Computed values

When an O atom (bonded to 3 In; 3.49 Å from the defect) at an O vacancy (charge +2; the missing O was bonded to 4 In; nearest metals In at 2.2 Å, In at 2.4 Å, In at 2.7 Å, In at 2.8 Å and In at 3.5 Å) in amorphous In-Ga-Zn-O (In:Ga:Zn = 10:1:1) is calculated with r2SCAN (remark: not checked against measurements; a learned potential made the glass; without the cell's charged background, about 0.2 eV higher per unit of positive charge; with the core hole its sign may differ), the initial-state chemical shift of the O 1s binding energy from its mean in the defect-free film is -0.04 eV and the defect-induced initial-state shift in the O 1s binding energy of the same atom is -0.10 eV. We ran r2SCAN on an O atom (bonded to 2 In and 2 Zn; 2.67 Å from the defect) at an O vacancy holding two H (charge 0; as two H on metals; the missing O was bonded to 4 In; nearest metals In at 2.2 Å, In at 2.3 Å, In at 2.4 Å, In at 2.8 Å and Zn at 3.0 Å) in amorphous In-Ga-Zn-O (In:Ga:Zn = 2:1:3) (remark: not checked against measurements; a learned potential made the glass; with the core hole its sign may differ) and found that its initial-state chemical shift of the O 1s binding energy from its mean in the defect-free film is 0.05 eV and its defect-induced initial-state shift in the O 1s binding energy of the same atom is 0.33 eV. We ran r2SCAN on an O atom (bonded to 4 In; to 3 In without the defect; 3.92 Å from the defect) at an O vacancy (charge 0; the missing O was bonded to 3 In and 1 Zn; nearest metals Zn at 1.8 Å, In at 1.8 Å, In at 2.5 Å, In at 2.7 Å and Zn at 3.8 Å) in a-InZnO (In:Zn = 2:1) (remark: not checked against measurements; a learned potential made the glass; with the core hole its sign may differ) and found that its initial-state chemical shift of the O 1s binding energy from its mean in the defect-free film is -0.16 eV and its defect-induced initial-state shift in the O 1s binding energy of the same atom is 0.09 eV. We ran r2SCAN on an O atom (bonded to 4 In; 3.01 Å from the defect) at an O vacancy holding two H (charge 0; as two H on metals; the missing O was bonded to 2 In and 2 Zn; nearest metals Zn at 1.9 Å, In at 2.4 Å, Zn at 2.6 Å, In at 2.8 Å and Zn at 3.0 Å) in a-InZnO (In:Zn = 1:2) (remark: not checked against measurements; a learned potential made the glass; with the core hole its sign may differ) and found that its initial-state chemical shift of the O 1s binding energy from its mean in the defect-free film is 0.28 eV and its defect-induced initial-state shift in the O 1s binding energy of the same atom is 0.19 eV. We ran r2SCAN on an O atom (bonded to 4 In; 2.98 Å from the defect) at an O vacancy holding two H (charge +2; as one H on metal and a hydroxyl; the missing O was bonded to 2 In and 1 Zn; nearest metals Zn at 1.9 Å, In at 2.3 Å, In at 2.5 Å, Zn at 2.7 Å and In at 3.4 Å) in a-InZnO (In:Zn = 5:1) (remark: not checked against measurements; a learned potential made the glass; without the cell's charged background, about 0.2 eV higher per unit of positive charge; with the core hole its sign may differ) and found that its initial-state chemical shift of the O 1s binding energy from its mean in the defect-free film is 0.16 eV and its defect-induced initial-state shift in the O 1s binding energy of the same atom is -0.08 eV. We ran r2SCAN on an O atom (bonded to 3 In; 3.43 Å from the defect) at interstitial H (charge -1; as a hydroxyl; nearest metals Zn at 2.3 Å, In at 2.5 Å, Zn at 2.5 Å, In at 2.7 Å and In at 3.0 Å) in amorphous In-Ga-Zn-O (In:Ga:Zn = 3:1:1) (remark: not checked against measurements; a learned potential made the glass; metals trap two of the electrons, and in HSE06 such forms are almost never as stable as charge +1; without the cell's charged background, about 0.2 eV higher per unit of positive charge; with the core hole its sign may differ) and found that its initial-state chemical shift of the O 1s binding energy from its mean in the defect-free film is -0.24 eV and its defect-induced initial-state shift in the O 1s binding energy of the same atom is -0.23 eV. When an O atom (bonded to 1 Ga and 2 Zn; to 1 Ga and 3 Zn without the defect; 3.24 Å from the defect) at an O vacancy holding one H (charge -1; as H on metal; the missing O was bonded to 1 Ga and 2 Zn; nearest metals Zn at 1.5 Å, Zn at 2.1 Å, Ga at 2.7 Å, Ga at 2.9 Å and Ga at 3.4 Å) in a-GaZnO (Ga:Zn = 1:1) is calculated with r2SCAN (remark: not checked against measurements; a learned potential made the glass; metals trap two of the electrons; without the cell's charged background, about 0.2 eV higher per unit of positive charge; with the core hole its sign may differ), the initial-state chemical shift of the O 1s binding energy from its mean in the defect-free film is -0.23 eV and the defect-induced initial-state shift in the O 1s binding energy of the same atom is -0.05 eV. When an O atom (bonded to 1 In and 2 Ga; 2.94 Å from the defect) at an O vacancy holding one H (charge -1; as H on metal; the missing O was bonded to 1 In and 2 Ga; nearest metals Ga at 1.3 Å, Ga at 1.8 Å, In at 2.4 Å, Ga at 3.1 Å and Ga at 3.6 Å) in a-InGaO (In:Ga = 1:5) is calculated with r2SCAN (remark: not checked against measurements; a learned potential made the glass; the structure isn't a minimum in HSE06; it may ionize in a larger cell; metals trap two of the electrons, and in HSE06 such forms are almost never as stable as charge +1; without the cell's charged background, about 0.2 eV higher per unit of positive charge; with the core hole its sign may differ), the initial-state chemical shift of the O 1s binding energy from its mean in the defect-free film is -0.39 eV and the defect-induced initial-state shift in the O 1s binding energy of the same atom is -0.06 eV. When an O atom (bonded to 1 In, 1 Ga and 1 Zn; 3.35 Å from the defect) at an O vacancy with one H 2.5 Å away (charge -1; as H on metal; the missing O was bonded to 2 In and 2 Zn; the metals nearest to the vacant site are In at 1.7 Å, Zn at 1.8 Å, In at 2.1 Å, Zn at 2.3 Å and Ga at 3.4 Å) in InGaZnO₄ (amorphous, low density, 5.24 g/cm³) is calculated with r2SCAN (remark: not checked against measurements; a learned potential made the glass; it may ionize in a larger cell; metals trap two of the electrons, and in HSE06 such forms are almost never as stable as charge +1; without the cell's charged background, about 0.2 eV higher per unit of positive charge; with the core hole its sign may differ), the initial-state chemical shift of the O 1s binding energy from its mean in the defect-free film is -0.48 eV and the defect-induced initial-state shift in the O 1s binding energy of the same atom is -0.07 eV. When an O atom (bonded to 1 In and 2 Ga; 3.30 Å from the defect) at interstitial H (charge -1; as H on metal; nearest metals Ga at 1.5 Å, Ga at 2.4 Å, Ga at 2.8 Å, Ga at 3.1 Å and Ga at 3.3 Å) in amorphous In-Ga-Zn-O (In:Ga:Zn = 2:3:1) is calculated with r2SCAN (remark: not checked against measurements; a learned potential made the glass; usually not the lowest form at this charge; includes a lasting rearrangement of the glass; without the cell's charged background, about 0.2 eV higher per unit of positive charge; with the core hole its sign may differ), the initial-state chemical shift of the O 1s binding energy from its mean in the defect-free film is 0.11 eV and the defect-induced initial-state shift in the O 1s binding energy of the same atom is 0.13 eV. When an O atom (bonded to 4 In; 2.36 Å from the defect) at an O vacancy (charge 0; the missing O was bonded to 3 In; nearest metals In at 1.7 Å, In at 2.0 Å, In at 2.2 Å, In at 3.2 Å and In at 3.3 Å) in a-InGaO (In:Ga = 2:1) is calculated with r2SCAN (remark: not checked against measurements; a learned potential made the glass; with the core hole its sign may differ), the initial-state chemical shift of the O 1s binding energy from its mean in the defect-free film is 0.50 eV and the defect-induced initial-state shift in the O 1s binding energy of the same atom is 0.50 eV. When an O atom (bonded to 1 In and 2 Ga; 2.89 Å from the defect) at interstitial H (charge -1; as a hydroxyl; nearest metals Ga at 2.4 Å, Ga at 2.6 Å, Ga at 2.6 Å, In at 2.7 Å and In at 3.4 Å) in amorphous In-Ga oxide (In:Ga = 1:1) is calculated with r2SCAN (remark: not checked against measurements; a learned potential made the glass; metals trap two of the electrons, and in HSE06 such forms are almost never as stable as charge +1; without the cell's charged background, about 0.2 eV higher per unit of positive charge; with the core hole its sign may differ), the initial-state chemical shift of the O 1s binding energy from its mean in the defect-free film is -0.40 eV and the defect-induced initial-state shift in the O 1s binding energy of the same atom is -0.05 eV. When an O atom (bonded to 2 Ga and 1 Zn; 3.75 Å from the defect) at an O vacancy holding one H (charge +1; as H on metal; the missing O was bonded to 1 In and 2 Ga; nearest metals Ga at 2.0 Å, In at 2.1 Å, Ga at 2.2 Å, Ga at 3.1 Å and In at 3.6 Å) in amorphous In-Ga-Zn-O (In:Ga:Zn = 1:4:1) is calculated with r2SCAN (remark: not checked against measurements; a learned potential made the glass; without the cell's charged background, about 0.2 eV higher per unit of positive charge; with the core hole its sign may differ), the initial-state chemical shift of the O 1s binding energy from its mean in the defect-free film is -0.13 eV and the defect-induced initial-state shift in the O 1s binding energy of the same atom is -0.17 eV. When an O atom (of a hydroxyl; neighbours Ga at 2.03 Å (which has 5 O), Ga at 2.04 Å (5 O), Zn at 2.11 Å (4 O); H at 0.975 Å; 0.97 Å from the defect) at an O vacancy holding two H (charge +2; as one H on metal and a hydroxyl; the missing O was bonded to 2 Ga and 1 Zn; nearest metals Zn at 1.7 Å, Ga at 1.8 Å, Ga at 3.1 Å, Ga at 3.3 Å and Ga at 3.3 Å) in a-GaZnO (Ga:Zn = 2:1) is calculated with r2SCAN (remark: not checked against measurements; a learned potential made the glass; includes a lasting rearrangement of the glass; without the cell's charged background, about 0.2 eV higher per unit of positive charge; with the core hole its sign may differ), the initial-state chemical shift of the O 1s binding energy from its mean in the defect-free film is 1.75 eV and the defect-induced initial-state shift in the O 1s binding energy of the same atom is 1.83 eV. We ran r2SCAN on an O atom (bonded to 1 In and 3 Zn; 3.58 Å from the defect) at interstitial H (charge -1; as H on metal; nearest metals Zn at 1.9 Å, In at 1.9 Å, Zn at 2.2 Å, Zn at 2.5 Å and Zn at 3.2 Å) in amorphous In-Ga-Zn-O (In:Ga:Zn = 1:1:4) (remark: not checked against measurements; a learned potential made the glass; usually not the lowest form at this charge; includes a lasting rearrangement of the glass; without the cell's charged background, about 0.2 eV higher per unit of positive charge; with the core hole its sign may differ) and found that its initial-state chemical shift of the O 1s binding energy from its mean in the defect-free film is -0.25 eV and its defect-induced initial-state shift in the O 1s binding energy of the same atom is -0.17 eV. When an O atom (bonded to 1 In and 2 Ga; 3.17 Å from the defect) at interstitial H (charge +1; as a hydroxyl; nearest metals Ga at 2.4 Å, Ga at 2.5 Å, In at 3.0 Å, Ga at 3.2 Å and Ga at 3.3 Å) in a-InGaO (In:Ga = 1:2) is calculated with r2SCAN (remark: not checked against measurements; a learned potential made the glass; includes a lasting rearrangement of the glass; without the cell's charged background, about 0.2 eV higher per unit of positive charge; with the core hole its sign may differ), the initial-state chemical shift of the O 1s binding energy from its mean in the defect-free film is 0.10 eV and the defect-induced initial-state shift in the O 1s binding energy of the same atom is 0.07 eV.